RPBE ΔSCF on r2SCAN+rVV10 geometries gives a surface Ta atom (bonded to 5 N, and to F of the adsorbate; 0.5 Å below the adsorbate-free surface's top heavy atom; one of 2 alike) beside reacted CF2 (split into C (on N and Ta) and 2 × F (on Ta)) on bare cubic TaN(100), distorted (coverage 0.65 per nm²) (remark: its lab check passed, but had no case like this; the thin slab distorts; the surface is metastable, as it has a lower form; the slab is probably too thin, so it may be 0.4 eV off; other products may be lower) a Ta 4f7/2 core-level shift with respect to the substrate line of 0.25 eV.
PBEsol on HSE06 geometries predicts that the Ga–vacancy complex (GaGe–VO) in rutile germania in P4_2/mnm, tetragonal (spin-1/2 center with charge 0, near-Cs symmetry) (remark: this charge is never the stable one) has a net unpaired spin on all gallium atoms combined of 0.07 electrons, a net unpaired spin on all germanium atoms combined of 0.45 electrons and a net unpaired spin on all oxygen atoms combined of 0.47 electrons.
HISS predicts that an O vacancy with added F near the interface of HfSiO4 on Si(001) (0.4 Å into the amorphous HfSiO4 from interface 1, the upper (001) face of Si against HfSiO4) (remark: one site in one model; shallow levels aren't counted) has a q for all EF within the Si band gap of 1 e.
ωB97M-V/SMD//B3LYP-D4 gives Si–O bond cleavage in the low-k organosilicate cluster model Si(CH3)2(OH)–OSiH3 by HF with HCl in aqueous solution (1 M pre-complexed etchant, +3 explicit H2O, associative route) (remark: this method missed its lab check) a maximum Gibbs energy rise from the reactants or any minimum to a later transition state at 25 °C of 59.1 kJ mol⁻¹ and a lg(k/s⁻¹) per bond from Eyring theory at 25 °C and c(preassociated etchant) = 1 mol/L of 2.4.
HSE06 on r2SCAN geometries predicts that an O atom (bonded to 3 In and 1 Ga; 2.90 Å from the defect) at an O vacancy holding one H (charge +1; as H on metal; the missing O was bonded to 2 In and 1 Ga; nearest metals Ga at 1.9 Å, In at 2.1 Å, In at 2.7 Å, In at 3.3 Å and In at 3.5 Å) in indium gallium oxide (amorphous, 2 In per 1 Ga) (remark: such values missed their lab check; a learned potential made the glass; the sign means little, as η is near 1) has an oxygen-17 quadrupolar coupling C_Q of -1.38 MHz.
r2SCAN on r2SCAN+rVV10 geometries gives an O atom (in C3NiO3; bonded to C; one of 3 alike) of the adsorbed product of the step Ni(CO)4 → Ni(CO)3* + CO* on clean Al(111) surface (θ = 0.91 nm⁻²) (remark: the product may have lower forms) a ground-state QTAIM charge of O of -1.15 e, a QTAIM charge of O in the presence of the core hole, including the hole's charge of -0.74 e and a screening electrons gained by the adsorbate with the core hole (Bader count, which overstates charge transfer) of 0.84.
HISS predicts that a Cl substitutional (ClC) in cubic diamond (carbon) (total magnetic moment 2 μB for q = +1 and 3 μB for q = 0) (remark: the spin is unsure; this method missed its lab check) has a donor level (+1/0) above Ev of 3.13 eV and a donor level (+1/0) below Ec of 2.89 eV.
ωB97M-V/C-PCM//B3LYP-D4 gives the B(NH2)2–NHB(NH2)2 cluster model of boron nitride with its B–N bond cleaved by HF2⁻ in aqueous solution (3 additional explicit water molecules, 1 M etchant, associative mechanism) (remark: this method missed its lab check) a maximum Gibbs energy rise from the reactants or any minimum to a later transition state at 25 °C of 78.1 kJ mol⁻¹ and a log10 of the pseudo-first-order Eyring rate constant per bond in s⁻¹ at 25 °C and 1 mol/L etchant of -0.9.
DFT (r2SCAN) gives Pt-site Nb (NbPt) in platinum dialuminide (PtAl2) in Fm-3m, cubic a q_Bader(Nb) of -0.87 e, a Nb site moment, m(Nb) of 0 Bohr magnetons, a trace of the relaxation volume tensor of 5.2 Å^3 and a minimum Nb-Al distance of 2.63 Å.
ωB97M-V//r2SCAN+rVV10 gives the etch step NF3(g) → F (on 1 Ga) + NF2 (on 1 P) (NF3 breaking its N-F bond) on pristine GaP(110) surface (simulation cell with a 1.25 nm² cross-section parallel to the surface) (remark: not checked against measurements) a barrier height measured from the adsorbed state of 0.37 eV, a transition-state energy relative to the separated reactants of 0.10 eV, an activation energy of the reverse reaction of 2.46 eV and a maximum energy climb along the reaction path, from any state to a later one of 0.37 eV.
PBEsol on r2SCAN geometries predicts that P interstitial in a-Ta4N (relaxed from the largest voids, site-averaged) (remark: the same calculation in r2SCAN missed its lab check; a learned potential made the glass; single hops understate the barrier to diffusion) has a single-hop diffusion barrier, easiest hop of 2.23 eV and a transition-state solution energy for the easiest hop, relative to bulk phosphorus of -0.35 eV.
DD-PBE0 on HSE06 geometries predicts that the Nb–N complex (Nb_{Hf}–N_{i}) in m-hafnia (charge -1, spin 1/2, about C1 symmetry, nucleus: O with 1 N at 1.43 Å, 1 Nb at 2.00 Å and 3 Hf at 2.44 to 2.86 Å, part of the defect, 2.0 Å from the atom with the most spin) (remark: this charge is never the stable one) has an isotropic hyperfine parameter a for ¹⁷O of 0.85 MHz, an anisotropic part b of the ¹⁷O hyperfine interaction (A∥ = a_iso + 2b) of 2.49 MHz, a ¹⁷O quadrupole coupling constant of -11.6 MHz and a spin density integrated over the atom's Voronoi cell of -0.005 electrons.
transition-state theory with Eckart tunneling on r2SCAN-D4//ωB97X-D3(BJ) gives the gas-phase ligand exchange TiF4 + BBr3 → TiBrF3 + BBr2F (remark: not checked against measurements) a log10 k_HPL at 100 °C (k in cm³/molecule/s) of -16.4, a log10 k_HPL at 200 °C (k in cm³/molecule/s) of -15.8, a log10 k_HPL at 300 °C (k in cm³/molecule/s) of -15.4 and a log10 k_HPL at 400 °C (k in cm³/molecule/s) of -15.1.
r2SCAN+rVV10//rev-vdW-DF2 gives H2O on N(CH3)2-precovered Mo(110) (4.5 N(CH3)2/nm²) (1.12 nm² of surface per periodic cell) (remark: the same calculation in rev-vdW-DF2 missed its lab check on clean surfaces; it binds differently on the clean surface) a change in E_ads with respect to the pristine surface (positive = less strongly bound) of 0.45 eV.
DFT (r2SCAN) predicts that a vacancy of O next to a vacancy of O in HfZrO4 in Pc (on the O site with 2 Hf + 1 Zr neighbours at a mean 2.11 Å and the O site with 2 Hf + 2 Zr neighbours at a mean 2.19 Å, net spin 0 μB at charge +2 and 1 μB at charge +1) (remark: a lower electronic state was found; from an extrapolated curve; such barriers missed their lab check, and real ones can be far lower) has an Eb,n (classical, CC diagram, q = +2 before capture) of 0.03 eV.
RPBE gives diffusion of the pair of substitutional As and a vacancy on Si sites along the coincidence interface of C54 TiSi2(001) with Si-terminated 3C-SiC(111) (matched at 3:7 surface cells, rotated by 10.7°, SiC strained by 1.6% and 1%, with a the shortest axis and c the longest) (remark: the same calculation in r2SCAN missed its lab check; an idealized interface) a migration activation energy Ea,m parallel to [110] of 1.84 eV, a migration barrier in the plane, perpendicular to [110] of 1.84 eV, a migration barrier along the easiest direction, referenced to bulk of 1.14 eV and a migration barrier in the easiest direction minus the bulk's, plus the segregation energy of -0.78 eV.
ωB97X-D3(BJ) gives the gas-phase reaction of IrH(PF3)3 with NH3 giving the oxidative-addition product IrH2(NH2)(PF3)3 (remark: a species has a lower, rearranged form; the path may end in a higher isomer of the product; a species is a high-lying triplet, not what would really form) a reaction entropy ΔSr (298 K, 1 bar) of -141.0 J/(mol K) and a vibrational zero-point term in ΔrH of -4.3 kJ mol⁻¹.
transition-state theory on PBEsol gives one adsorbed zinc atom at a step with a triangular microfacet (B type) on the (0001) surface of hafnium (remark: the same calculation in r2SCAN+rVV10 missed its lab check on barriers; the prefactor is assumed, and may be tenfold off) a per-path rate constant for interlayer exchange down the step at 25 °C of 350 s⁻¹, a per-path rate constant for interlayer exchange down the step at 100 °C of 33000 s⁻¹, a per-path rate constant for interlayer exchange down the step at 250 °C of 5.9e+06 s⁻¹ and a per-path rate constant for interlayer exchange down the step at 400 °C of 1e+08 s⁻¹.
HSE06 on r2SCAN geometries gives an O atom (bonded to 1 Ga and 3 Zn; 2.67 Å from the defect) at an O vacancy with one H 2.2 Å away (charge -1; as H on metal; the missing O was bonded to 2 Ga and 2 Zn; the metals nearest to the vacant site are Ga at 1.4 Å, Ga at 1.6 Å, Zn at 2.1 Å, Zn at 2.6 Å and Zn at 2.7 Å) in gallium zinc oxide (amorphous, 1 Ga per 1 Zn) (remark: such values missed their lab check; a learned potential made the glass; metals trap two of the electrons) an oxygen-17 quadrupolar coupling C_Q of 2.69 MHz.
r2SCAN+rVV10 gives a free-standing (100) film of 6 cation layers cut from polar orthorhombic (Pca21) HfO2 (polar axis c, 1×2 cell, bare, doped with 1 Mg for Hf and 1 O vacancy per 51 Å² cell, dopants in the middle layers) (remark: not checked against measurements; the doped film is only metastable; the k-mesh can miss a band edge) a higher of the two faces' vacuum levels minus the valence band edge energy of 7.67 eV, an ionisation energy I measured to the lower of the slab's two vacuum levels of 7.44 eV, an electron affinity Eea of the termination with the higher vacuum energy of 3.64 eV, an electron affinity of the surface with the lower vacuum level of 3.41 eV and a calculated band gap (counting any surface states) of 4.03 eV.
r2SCAN+rVV10 with HSE06 band edges gives Te-site Si (SiTe) in rhombohedral bismuth(III) telluride in R-3m, rhombohedral (Wyckoff site 6c, coordinated by 3 Bi and 2 Te at an average distance of 3.36 Å, under the growth conditions most favorable for the defect, Δμ_Si = 0 eV and Δμ_Te = -0.45 eV relative to the elements) (remark: not checked against measurements) a defect formation energy ΔHD,q (q = +4, EF = EV) of 1.03 eV, a defect formation energy ΔHD,q (q = +3, EF = EV) of 1.45 eV, a defect formation energy ΔHD,q (q = +2, EF = EV) of 1.88 eV, a defect formation energy ΔHD,q (q = +1, EF = EV) of 2.33 eV, a defect formation energy ΔHD,q (q = 0, EF = EV) of 2.12 eV and a defect formation energy ΔHD,q (q = -1, EF = EV) of 2.61 eV.
r2SCAN + one-dimensional multiphonon theory with HSE06 coupling gives the B–N complex (BSi–NSi) in silicon-I (total magnetic moment 0 μB for q = 0 and 1 μB for q = -1) (remark: from an extrapolated curve; other routes probably dominate; such values missed their lab check badly, and real capture can be far faster) a direct NMP hole capture cross section, 300 K, charge state -1 of 7.3e-22 cm².
PBEsol at r2SCAN's lattice gives the In–Li complex (InZn–LiZn) in zinc-blende ZnSe in F-43m, cubic (charge state 0, Cs symmetry) an average Li–Se bond length (4 bonds of the defect Li, 64-site supercell, single k-point) of 2.465 Å.
LAK on r2SCAN geometries predicts that an O atom (bonded to 4 In at 2.13 to 2.34 Å) in amorphous In-Ga oxide (In:Ga = 1:2) (defect-free, quenched sample 6) (remark: such values missed their lab check; a learned potential made the glass) has an oxygen-17 quadrupolar coupling C_Q of -2.91 MHz.